Q: What does r2SCAN give for InBAsSb [Pmm2]?
A: The density of states within about 0.2 eV of the Fermi level is 0.457 states/eV per atom and the mean Fermi velocity is 6.953 10⁵ m/s.

Q: What does PBEsol give for AlTiN2 [P-4m2] (with the lattice vectors of GaAlN2)?
A: The density of states within about 0.2 eV of the Fermi level is 0.536 states/eV per atom and the mean Fermi velocity is 3.214 10⁵ m/s.